Simulation summary

- Pt monomer at a close-packed step on Cu(100): RPBE energy at the lower step edge relative to the terrace -0.367 eV